First-principles data

DFT-HSE06 gives orthorhombic LaScO3 (space group Pnma) a formation energy of -3.7 eV per atom.